| formula | symmetry | system | lab value | functional | remark | result |
|---|---|---|---|---|---|---|
| Al4AsSb3 | #156 | - | - | HSE06 | - | computed band gap 0.87 eV |
| GdGa3O6 | #12 | - | - | SevenNet-0 (machine-learned potential) | doubtful: the cell and its end members may not have kept one structure | enthalpy of mixing ΔH_mix from the C2/m end members Ga2O3 and Gd2O3 43.50 meV/atom |
| MnGe2I6 | #12 | - | - | r²SCAN+rVV10 | - | ΔE_f -0.75 eV atom⁻¹ |
| Sn2SiGe2 | #44 | - | - | r2SCAN | - | theoretical density 5.088 g cm⁻³; average nearest-neighbor distance 2.549 angstrom; cell parameter a 4.211 angstrom; b-axis length 4.232 angstrom; lattice parameter c 30.09 angstrom; average distance between Si and its 4 nearest neighbours 2.508 angstrom |
| Sr2CAs2ClBr | #8 | [010] axis strained uniaxially by -1.5% | - | mTASK | - | computed band gap 2.00 eV |
| FeAsS | #14 | at a pressure of 3 GPa | FeAsS (P21/c) at ambient pressure: band gap = 0.78 eV | TPSSh | - | computed direct band gap 1.542 eV |
| Ti2Pt2PbSi | P-4m2 | - | - | PBEsol | doubtful | electron band mass 1.10 m₀ |
| KLiCdS2 | #119 | fixed KLiZnS2 cell | - | HSE06+BSE | - | 589 nm refractive index with excitonic contributions included 2.371 |
| In4O5Te | C2/m | - | - | r2SCAN | - | theoretical density 6.412 g cm⁻³; average nearest-neighbor distance 2.148 angstrom; cell parameter a 13.26 angstrom; b-axis length 3.539 angstrom; lattice parameter c 7.978 angstrom; lattice angle β of the conventional cell 112.6 ° |
| MoPAs | #36 | -0.75% biaxial strain parallel to (001) | - | r2SCAN | - | lowest q = 0 optical phonon frequency ν_opt (minus sign if imaginary) 148.5 cm^-1 |
| Pb2GeSiO8 | #12 | - | - | r²SCAN+rVV10 | - | average volume per atom 11.0 A^3/atom |
| TiGeAs | #129 | - | - | PBEsol | without LO-TO splitting | highest Γ-point phonon frequency 277 cm^-1 |
| Ti3S2Se4 | #164 | - | - | HSE06+D3(BJ) | - | density of states within about 0.2 eV of the Fermi energy 0.102 states/eV per atom |
| Rb2TaNbS6 | Imm2 | - | - | optB88-vdW | doubtful: the cells may differ in a second way, such as a distortion that only some of them made, so their differences needn't come from the stated change | average volume per atom 27.1 A^3/atom |
| AuCu3Hg4 | #123 | - | - | HSE06 | - | density of states within about 0.2 eV of the Fermi energy 0.211 states/eV per atom |
| LaInSi2 | P-3m1 | - | - | MACE-MPA-0 (machine-learned potential) | - | ΔE_f -0.40 eV atom⁻¹ |
| chalcopyrite AgGaSe2 | #122 | - | density = 5.84 g/cm³ (chalcopyrite, X-ray), a = 5.985, c = 10.9 Å (chalcopyrite, 298 K) | r2SCAN | - | theoretical density 5.600 g cm⁻³; average nearest-neighbor distance 2.480 angstrom; cell parameter a 6.011 angstrom; lattice parameter c 11.02 angstrom; average distance between Ag and its 4 nearest neighbours 2.650 angstrom |
| Rb2K2Sr3CaSb4 | #42 | - | - | LDA | doubtful: it includes the strain energy of another functional's geometry | ΔE_f -0.78 eV atom⁻¹ |
| NaIn2I3 | #71 | -1.5% biaxial strain parallel to (010) | - | PBEsol | - | lowest q = 0 optical phonon frequency ν_opt (minus sign if imaginary) 11.31 cm^-1; one-third of the trace of the high-frequency dielectric tensor 6.787; mean long-wavelength refractive index 2.605 |
| Sr6Bi3IBr2 | #12 | - | - | HSE06 | - | theoretical density 5.046 g cm⁻³; average nearest-neighbor distance 3.332 angstrom; cell parameter a 8.463 angstrom; b-axis length 14.65 angstrom; lattice parameter c 8.146 angstrom; lattice angle β of the conventional cell 110.3 ° |
| CdZn3S4 | #160 | at a pressure of 6 GPa | - | PBEsol+U | - | average volume per atom 19.3 A^3/atom |
| Zr6Si2Al | P-62m | - | - | PBEsol | - | lowest q = 0 optical phonon frequency ν_opt (minus sign if imaginary) 102.8 cm^-1; ρ_ph(300 K) in the ab plane 176.4 μΩ-cm; phonon-limited resistivity along the c axis at 300 K 60.10 μΩ-cm; λ_e-ph 0.920; electron mean free path (EMFP) at 300 K 1.684 nm |
| HP1-SiS2 | #14 | at a pressure of 2 GPa | - | PET-OMAD-S+D3(BJ) (machine-learned potential) | - | lowest q = 0 optical phonon frequency ν_opt (minus sign if imaginary) 102.0 cm^-1 |
| Hf2VC | P63/mmc | - | - | PBEsol+SOC | - | computed band gap 0.00 eV |